## surface reaction CHC_ads → C2_ads + H_ads on Ti5Si3(0001), Si/Ti termination
r2SCAN+rVV10//rev-vdW-DF2 results
remark: the same calculation in rev-vdW-DF2 missed its lab check; run without spin, with rev-vdW-DF2's change with spin added; the program warned about an electronic state
energy barrier for the surface reaction from the adsorbed initial state: 1.36 eV

## the reaction Ru(CH2CHCHCH2)(PhEt)* → Ru(CH2CHCHCH2)* + PhEt* on Ru(10-15) precovered with 5.9 CO per nm², 1.69 nm² cell, PhEt: ethylbenzene
r2SCAN+rVV10//rev-vdW-DF2 results
remark: the same calculation in rev-vdW-DF2 missed its lab check on clean surfaces' barriers; an adsorbed state may be short-lived; the saddle is mainly another motion than the bond's breaking; the top lies below the separated reactants or products
energy barrier for the surface reaction from the adsorbed initial state: -0.02 eV

## TaNI3* + HI* formation from Ta(HI)NI3* on the (10-11) plane of ε-TaN with a terminating N layer
optB88-vdW//rev-vdW-DF2 results
remark: the same calculation in rev-vdW-DF2 missed its lab check; only an estimate, as no saddle converged
energy barrier for the surface reaction from the adsorbed initial state: 0.60 eV

## the reaction CH3F* → CH3* + F* on Ni/Si-terminated NiSi(010) (axes b < a < c)
r2SCAN+rVV10//rev-vdW-DF2 results
remark: the same calculation in rev-vdW-DF2 missed its lab check; a structure isn't fully relaxed
energy barrier for the surface reaction from the adsorbed initial state: 0.48 eV
ETS relative to the gas-phase reactant: 0.21 eV

## the reaction CH3CH(CH3)O* → CH3C(CH3)O* + H* on Si/Ti-terminated C54-TiSi2(131) (axes a < b < c)
RPBE//rev-vdW-DF2 results
energy barrier for the surface reaction from the adsorbed initial state: 1.25 eV

## Si3H8* → SiH3SiH2* + SiH3* on HfSi(210) (Si-term., b < c < a)
rev-vdW-DF2 results
remark: this method missed its lab check; an adsorbate has partly split
energy barrier for the surface reaction from the adsorbed initial state: 0.08 eV

## the reaction CH3CH2OH* → CH3CHOH* + H* on Mo(110) precovered with 10.7 O per nm², 1.12 nm² cell
rev-vdW-DF2 results
remark: this method missed its lab check on clean surfaces' barriers; the layer has a lower arrangement that the search missed
energy barrier for the surface reaction from the adsorbed initial state: 1.20 eV
TS energy shift, covered minus clean surface, gas-referenced: 0.31 eV

## RuCl(CO)* → RuCl* + CO* on Al/Ru-terminated RuAl(110)
RPBE//rev-vdW-DF2 results
remark: the barrier may be too low, as DFT didn't follow the whole path; an earlier saddle may be higher
energy barrier for the surface reaction from the adsorbed initial state: 0.20 eV

## reaction Ir(EtCp)(CO)2* → Ir(CO)2* + (EtCp)* on Ir(111) precovered with 7.4 O per nm², in-plane cell area 1.61 nm²
RPBE//rev-vdW-DF2 results
remark: the reactant is unbound in this method, so this means little
energy barrier for the surface reaction from the adsorbed initial state: 0.53 eV

## loss of one H atom from adsorbed CH3CCH2 to the surface, forming CH2CCH2* and H*, on Al-terminated NiAl(100)
r2SCAN+rVV10//rev-vdW-DF2 results
remark: the same calculation in rev-vdW-DF2 missed its lab check
energy barrier for the surface reaction from the adsorbed initial state: 1.00 eV

## reaction SiH2Cl2* → SiH2Cl* + Cl* on Ni-terminated δ-Ni2Si(100) (axes b < a < c) precovered with 5.7 Cl per nm², in-plane cell area 1.05 nm²
optB88-vdW//rev-vdW-DF2 results
remark: the same calculation in rev-vdW-DF2 missed its lab check on clean surfaces' barriers; the layer rearranges into a higher form than its reference, and a lower one may exist; the barrier may be too high, as the path starts above the reactants' lowest state
energy barrier for the surface reaction from the adsorbed initial state: 0.77 eV

## reaction Al(N(CH3)2)2(Cp)* → Al(N(CH3)2)2* + (Cp)* on Al-terminated D023-ZrAl3(110)
r2SCAN+rVV10//rev-vdW-DF2 results
remark: the same calculation in rev-vdW-DF2 missed its lab check
energy barrier for the surface reaction from the adsorbed initial state: 0.52 eV
ETS relative to the gas-phase reactant: -2.68 eV